Within r2SCAN+rVV10, the reaction O-InMe2* + OH → O-InMe(OH)* + Me (ligand's substitution by a radical; following O-H* + InMe3 → O-InMe2* + CH4; the grafted In is bonded to one O and one OH of the surface) on α-cristobalite SiO2(101) with a single-silanol surface concentration of 4.9 × 10¹⁴ cm⁻² (computational cell spanning 1.63 nm^2) (remark: an electron probably moves, or a bond changes, on adsorption; the surface has already gained unpaired spins) is found to have a zero-point correction to the adsorption energy of the unreacted molecule of 0.05 eV. Within hybrid DFT (HSE06), N_O defect near the interface between amorphous Al2O3 and the amorphous InGa3Zn2O8 beneath it (depth in a-InGa3Zn2O8 = 6.3 Å, relative to interface 1) (remark: one site in one model; the glass itself may hold the carrier; includes a wider rearrangement of the stack; an unsure charge correction; this method missed its lab check) is found to have a +4/-1 CTL referenced to the VBM of amorphous InGa3Zn2O8 of 2.79 eV. Br-doped ZnTe (F-43m, 6.25% of Te sites substituted, 1.1×10²¹ cm⁻³) (periodic doping, neutral charge state, lattice vectors held at pristine r2SCAN+rVV10 values, SOC off) was studied in DFT (r2SCAN) (remark: not checked against measurements), where its Fermi level relative to the conduction band minimum in the rigid-band model of the undoped host with the same number of electrons equals 0.693 eV and its DOS at the Fermi level in the rigid-band approximation (undoped host, same electron density) equals 7.2e+21 per eV per cm³. Within DD-PBE0, V_O in a-In-Si-Zn-O (In:Si:Zn = 3:1:2) (Fermi level at the conduction band edge, relative to ½O2) (remark: a learned potential made the glass; not checked against measurements) is found to have a site-to-site variation (standard deviation) of ΔHf for the defect with charge +2 of 0.64 eV. Pd migration by the interstitial mechanism in TaC (Fm-3m) was studied in DFT (r2SCAN), where its QTAIM (Bader) net atomic charge of Pd at the saddle point equals -0.32 e, its Pd magnetic moment at the saddle point equals 0 μ_B, its transition-state relaxation volume equals 25.4 Å3, its d_min(Pd-C) at the TS equals 1.95 Å and its d_min(Pd-Ta) at the TS equals 2.25 Å. The removal of one surface atom as Mo(g) on initially clean Mo(211) after adsorption of 16.5 N atoms per nm² (in-plane supercell area: 0.97 nm2) was studied in r2SCAN+rVV10 (remark: not checked against measurements; a rebuilt layer, which a real surface needn't reach; an upper bound; its electronic state is in doubt; r2SCAN+rVV10's magnetism here may be an artefact), where its minimum removal energy over the sites sampled, any ligands coming from the surface equals 6.62 eV. Within DFT (r2SCAN), a defect pair of a B dopant on a Mg site and a Ti dopant on a Mg site in MgO (charge +3, Cs symmetry, local vibrational mode: the highest of 4) is found to have a kinetic energy distribution (KED) fraction for the B atom in the defect of 0.74, a KE(O)/KE(mode) for O at 1.41 Å from defect B (higher ratio of 2 such atoms) of 0.12, a KE(O)/KE(mode) for O at 1.41 Å from defect B (lower ratio of 2 such atoms) of 0.10 and an angle between ⟨110⟩ and the displacement of the defect B atom of 5 °. the Sb_Si defect 0.4 Å beneath the Sc-terminated (010) surface of ScSi (unit-cell axes c < a < b, Sb not retained on the lattice site) was studied in RPBE on rescaled rev-vdW-DF2 geometries (remark: the same calculation in rev-vdW-DF2 missed its lab check on pure metals; run without spin, though it may be magnetic), where its ΔE_sub (Sb from SbH3(g) − 3/2 H2(g), Si to Si(s)) equals -1.12 eV. Within LAK on r2SCAN geometries, an O atom (bonded to 2 Ga and 1 Zn; 3.74 Å from the defect) at an O vacancy with one H 3.7 Å away (charge +1; as H on metal; the missing O was bonded to 3 In and 2 Zn; the metals nearest to the vacant site are Zn at 2.2 Å, In at 2.2 Å, In at 2.3 Å, In at 2.5 Å and Zn at 2.5 Å) in amorphous oxide with a metal composition of In:Ga:Zn = 2:1:3 (remark: such values missed their lab check; a learned potential made the glass) is found to have an oxygen-17 quadrupolar coupling C_Q of 5.00 MHz. Within hybrid DFT (HSE06), a native B interstitial in c-BN (total magnetization (μB): 0 for q = +1, 1 for q = 0, metastable minimum for q = 0) (remark: such values missed their lab check) is found to have an emission bandwidth at 0 K for electron capture by a center of charge +1 of 0.46 eV and a full width at half maximum of the emission band at 0 K for hole capture at charge 0 of 0.70 eV. the gas-phase dissociative electron attachment e⁻ + Ge(MeCp)2 → Ge(MeCp)⁻ (rearranged) + MeCp was studied in PBE0-D3(BJ)//ωB97X-D3(BJ) (remark: not checked against measurements), where its Eth (thermochemical, 0 K) equals 2.06 eV. Ge on Al's site next to Hf on Al's site in wurtzite AlN (P63mc) (charge +1, spin 1/2, about C1 symmetry, nucleus: N with 3 Al at 1.89 to 1.91 Å and 1 Ge at 1.92 Å, 1.92 Å from the atom with the most spin) was studied in r2SCAN on HSE06 geometries (remark: this charge is never the stable one), where its ¹⁴N quadrupole coupling constant e²qQ/h equals 1.76 MHz and its net unpaired spin inside the atomic Voronoi polyhedron equals 0.086 electrons. A defect pair of a N dopant on an O site and a Zn dopant on a Sn site in rutile SnO2 (q = +2, point group C1) was studied in DFT (r2SCAN), where its average distance between the defect N atom and 2 neighboring O atoms equals 1.372 Å and its net μ_spin equals 1 μ_B. A defect pair of an Al dopant on a Si site and a Mg dopant on a Si site in beta-Si3N4 (P63/m, #176) (ground-state configuration in each charge state) was studied in hybrid DFT (HSE06) (remark: the pair may not be bound; the supercell may bias an open shell's anisotropy; not checked against measurements), where its (-1/-2) charge transition level above the VBM at -1.5% hydrostatic volume change equals 1.500 eV, its (-1/-2) charge transition level above the VBM at +1.5% hydrostatic volume change equals 1.317 eV, its ε(-1/-2) − E_VBM at -2% biaxial (001) strain equals 1.387 eV, its ε(-1/-2) − E_VBM at +2% biaxial (001) strain equals 1.491 eV, its CTL (-1/-2) from the valence band edge at -1% strain, [100] uniaxial loading, most favourable orientation equals 1.384 eV and its CTL (-1/-2) from the valence band edge at +1% strain, [100] uniaxial loading, most favourable orientation equals 1.411 eV. the S-decorated (11-22)[1-100] symmetric tilt grain boundary in hcp Ru (substitutional at Ru site, 4.23 solute atoms/nm²) was studied in r2SCAN + Landauer transport (remark: this method missed its lab check on pure metals' clean boundaries; may not be converged), where its ΔRA relative to the clean boundary equals 0.345 fΩ m², its area-specific resistance equals 0.737 fΩ m², its mean reflection coefficient for electrons equals 55.3 % and its Landauer conductance per unit cross-sectional area equals 0.7499 ×10¹⁵ S/m². antipolar Pbca-HfO2 with 6.25% of the host cations replaced by scandium and 1.56% of the oxygen sites left vacant to compensate (on a (001) polar-phase template at -1% epitaxial strain, in its own energetically favored orientation, one Hf30Sc2O63 quasirandom configuration) was studied in r2SCAN+rVV10 (remark: not checked against measurements), where its min(apc, bpc, cpc) equals 4.969 Å, its second-longest pseudocubic lattice parameter equals 5.082 Å and its largest of the three pseudocubic cell lengths equals 5.172 Å. diffusion of the interstitial O in bulk tetragonal MoSi2 was studied in rev-vdW-DF2 (remark: the same calculation in r2SCAN missed its lab check), where its energy barrier for migration equals 0.85 eV. The band of the skeletal bend at N bonded to two C and Hf (mixed with the skeletal bend at Hf bonded to five N; 3 modes per cell) at the reacting site after the step N-H* + Hf(NEtMe)4 → N-Hf(NEtMe)3* + HNEtMe on Si(100)-(2×1), with one NH2 and one H on each dimer, and every NH2 on the same side of the row (1.2 nm² cell) was studied in r2SCAN+rVV10 (remark: the product may have lower forms), where its position of the band's lowest-lying mode in the harmonic approximation equals 413 cm⁻¹, its highest harmonic normal-mode frequency within the band equals 438 cm⁻¹, its harmonic frequency (E ⊥ surface) equals 432 cm⁻¹ and its harmonic frequency for in-plane polarization equals 426 cm⁻¹. Within DFT (r2SCAN), the recoil ejection of HfCl from the surface of (-111) surface of monoclinic HfO2, hydroxylated with 2.3 terminal and 2.3 bridging OH groups per nm², after exchange of OH for Cl at 3.1 per nm² (outward-normal kick to the whole HfCl group incl. shared ligands, 6 Hf-O, 1 Hf-Cl and 1 Cl-Hf bonds to the surface, Hf 2.51 Å below the highest atom, 1.31 nm² cell, 0 K) is found to have a mean Bader charge on the bonded Cl neighbors before the kick of -0.71 e, a mean Bader charge on the bonded Hf neighbors before the kick of 2.61 e and a mean Bader charge on the bonded O neighbors before the kick of -1.31 e. An ordered monolayer of the carboxylic acid C7H6O2 (R-COOH → RCOO* + ½ H2, R = phenyl) on adsorbate-free Ta(110) surface (coverage 4.35 molecules nm⁻², 2 per surface cell) was studied in rev-vdW-DF2 (remark: not checked against measurements; a carboxylate has bent over, and binds through its carbon too), where its per-molecule reaction energy ΔEr (from the uncoated surface and gaseous reactant, ΔEr < 0 favorable) equals -3.61 eV and its area-normalized reaction energy with respect to the uncoated substrate and the vapor (negative values favorable) equals -15.7 eV/nm². Within RPBE//rev-vdW-DF2, SiH3CH3 adsorbed on an IrSi(011) slab (axes b < a < c), Si-terminated and precovered with 5.1 F per nm² (periodic surface cell of 1.57 square nanometres) (remark: the same calculation in rev-vdW-DF2 missed its lab check on clean surfaces; it may split as it lands) is found to have an adsorption energy ΔE_ads (exothermic negative) of 0.01 eV. Si-Si bond oxidation in an aqueous medium with ClO⁻ as the oxidant (silicon represented by a SiH2(OH)-SiH3 cluster) (oxidation in a single elementary step, 1 molar etchant, 3 more waters included explicitly) was studied in LC-ωPBE-D3(BJ)/SMD//B3LYP-D4 (remark: this method missed its lab check; the change with temperature is unreliable; only the oxidant's O transfer was searched, and its Cl transfer may be much faster), where its log10(k_Eyring/s⁻¹) per bond at 80 °C with 1 mol/L etchant equals 4.8. A defect pair of a Ti dopant on a Hf site and a vacant Hf site in HfSiO4 (I41/amd, #141) (charge -2, atom: O with 1 O at 1.49 Å and 1 Si at 1.70 Å, 1.8 Å from the defect) was studied in r2SCAN ΔSCF (remark: such values missed their lab check; less sure, as charge may have moved towards the hole), where its O 1s binding energy shift with respect to the pristine bulk equals 1.29 eV and its core-hole screening component of the oxygen 1s XPS chemical shift vs. the defect-free crystal equals -0.18 eV. Within rev-vdW-DF2 with HSE06 band edges, interstitial Pd in Mg3CdTe4 (P-43m, #215) (ordered compound, μi set to the pure elements) (remark: a lower state may be missing; not checked against measurements) is found to have a defect formation energy at mid-gap of 0.65 eV and a favored charge state for the Fermi level at the gap center of 0.00 e. a C dangling bond (backed by three C) near the interface of SiO2 on diamond(111) (0.7 Å into the diamond from interface 2, total charge 0, reaction: C• + H2 → C-H + H) was studied in r2SCAN + harmonic transition-state theory (remark: one path at one site in one model; only H's modes are counted; no tunnelling; not checked against measurements), where its hydrogen-to-deuterium isotope effect on the forward reaction rate at 125 °C equals 2.9, its hydrogen-to-deuterium isotope effect on the forward reaction rate at 400 °C equals 2.3, its kH/kD for the reverse reaction at 125 °C equals 2.4 and its kH/kD for the reverse reaction at 400 °C equals 1.9. Within HSE06 on r2SCAN geometries, a Ga atom (neighbours O at 1.86, 1.90, 1.92, 1.97 and 1.99 Å; nearest metal Ga at 2.95 Å; 3.68 Å from the defect) at an O vacancy holding one H (charge 0; as H on metal; the missing O was bonded to 3 Ga; nearest metals Ga at 1.9 Å, Ga at 2.2 Å, Ga at 2.3 Å, Ga at 3.0 Å and Ga at 3.5 Å) in amorphous Ga2O3 (remark: a learned potential made the glass; this form is never the stable one in HSE06) is found to have a Ns↑ − Ns↓ in the atom's PAW sphere of 0.002 electrons, a l = 1 projected spin population in the atom's PAW augmentation sphere of 0.002 electrons and a d spin density integrated over the atom's PAW sphere of 0.001 electrons. Within optB88-vdW//rev-vdW-DF2, PtF4 adsorbed on Pt(111) (remark: the same calculation in rev-vdW-DF2 missed its lab check) is found to have an adsorption energy ΔE_ads (exothermic negative) of -2.87 eV and a formation energy w.r.t. Pt(s) + HF(g) + H2(g) of 2.67 eV. the reaction SiH4* → SiH3* + H* on Ni-terminated δ-Ni2Si(100) (axes b < a < c) precovered with 2.9 PF3 per nm² (1.05 nm² cell) was studied in optB88-vdW//rev-vdW-DF2 (remark: the same calculation in rev-vdW-DF2 missed its lab check on clean surfaces' barriers; the layer rearranges into a higher form than its reference, and a lower one may exist), where its activation barrier for the back reaction starting from separately adsorbed products equals 0.19 eV. A Ga atom (bonded to 4 O at 1.81 to 1.88 Å) in a-Ga-Zn-O (cation ratio Ga:Zn = 1:2) (sample 5, generated by quenching, no defect introduced) was studied in r2SCAN with semicore states (remark: such values missed their lab check; a learned potential made the glass), where its NQCC C_Q for Ga-71 equals -12.5 MHz. Within rev-vdW-DF2, Ir(CH2CHCH2)3* dissociation to Ir(CH2CHCH2)2(CH2CHCH)* + H* on O/Ir(111) with 5.0 O atoms/nm² (periodic surface cell of 1.61 square nanometres) (remark: this method missed its lab check on clean surfaces' barriers; the barrier may be far too high, as the top wasn't joined to the reactant; the barrier may be too low, as DFT didn't follow the whole path; no saddle, as the path falls straight to the products) is found to have a peak energy of the proposed reaction pathway with respect to the adsorbed reactant of 0.32 eV. tin substituting for nickel at the Σ9 (221)[1-10] symmetric tilt grain boundary in CsCl-type NiAl (one segregated atom for every 0.74 nm² of boundary) was studied in DFT (r2SCAN) (remark: not checked against measurements; the cut leaves faces that lie above the crystal's plain ones), where its Rice-Wang change in cleavage work per impurity atom (negative when embrittling), impurity at its minimum-energy site on either cleaved surface equals -2.93 eV, its change in work of separation per area, solute in the most favourable surface site on either side of the fracture equals -0.64 J/m2 and its segregation energy at the free surface for the solute in its preferred site on either fracture surface, zero at a substitutional site in bulk NiAl (negative = segregates) equals -4.88 eV. In_Si defect near the interface between amorphous SiO2 and the amorphous InGaZnO4 beneath it (0.9 Å into the amorphous SiO2 from interface 2, at a site bonded to 4 O, Fermi level at the VBM of amorphous InGaZnO4, against tetragonal In and Si) was studied in DFT (r2SCAN) (remark: one site in one model; includes a wider rearrangement of the stack; not converged with the cell's size; not checked against measurements), where its formation energy of the +1 charge state equals 6.54 eV.